Simulation summary

Task: estimate the PBE result for Ag3Ni (Pnnm).
Answer: DOS within ~0.2 eV of E_F 0.601 states/eV per atom

Q: What does LDA give for TaAl (P-6m2)?
A: The DOS within ~0.2 eV of E_F is 0.520 states/eV per atom and the avg. Fermi velocity v_F is 5.638 10⁵ m/s.

Task: estimate the PBE result for BiKLa (I4/mmm) ([001]–[100] shear strain: +4.5%).
Answer: DOS within ~0.2 eV of E_F 0.637 states/eV per atom, strain energy 2.178 meV/atom and shear component of the stress tensor 0.371 GPa

Task: estimate the PBE result for NbO4W (Cmmm).
Answer: DOS within ~0.2 eV of E_F 0.502 states/eV per atom

Task: estimate the PBEsol result for SnGe4C (P3m1).
Answer: DOS within ~0.2 eV of E_F 0.194 states/eV per atom

Task: estimate the r2SCAN result for HfN (P6_3/mmc).
Answer: DOS within ~0.2 eV of E_F 0.308 states/eV per atom

Q: What does WC give for body-centered cubic Mo?
A: The DOS within ~0.2 eV of E_F is 0.633 states/eV per atom and the avg. Fermi velocity v_F is 7.833 10⁵ m/s.

Task: estimate the rev-vdW-DF2 result for Ga2NP (P-3m1) (with the lattice vectors of Al2NP).
Answer: DOS within ~0.2 eV of E_F 0.292 states/eV per atom and avg. Fermi velocity v_F 10.09 10⁵ m/s

Q: What does PBEsol give for a sheet of NbWTe3S?
A: The DOS within ~0.2 eV of E_F is 0.830 states/eV per atom.

Task: estimate the r2SCAN result for IrPdGeSi (Pmn21).
Answer: DOS within ~0.2 eV of E_F 0.164 states/eV per atom

Q: What does revPBE give for L10 PdPt?
A: The DOS within ~0.2 eV of E_F is 1.938 states/eV per atom and the avg. Fermi velocity v_F is 3.121 10⁵ m/s.

Q: What does PBEsol give for C5Hf2NbTa2 (R-3m) (ε_biax = +1% in the (0001) plane)?
A: The DOS within ~0.2 eV of E_F is 0.263 states/eV per atom, the strain energy is 4.091 meV/atom and the average in-plane stress (tensile positive) is 5.897 GPa.

Task: estimate the r2SCAN+D3(BJ) result for Li3In (Fm-3m).
Answer: DOS within ~0.2 eV of E_F 0.364 states/eV per atom, avg. Fermi velocity v_F 9.197 10⁵ m/s, G_H 16.75 GPa, Young's modulus (Voigt–Reuss–Hill average) 41.71 GPa, elastic stiffness c11 36.45 GPa and elastic stiffness c12 22.64 GPa

Task: estimate the PBE result for HfTiVN3 (P3m1) (remark: doubtful).
Answer: DOS within ~0.2 eV of E_F 0.511 states/eV per atom

Q: What does LDA give for CrFe2Hf (P4/mmm) (-2.4% uniaxial strain parallel to [001])?
A: The DOS within ~0.2 eV of E_F is 1.158 states/eV per atom and the avg. Fermi velocity v_F is 1.988 10⁵ m/s.

Q: What does PBEsol give for ReS2Se2Sn (P2/m)?
A: The DOS within ~0.2 eV of E_F is 0.578 states/eV per atom.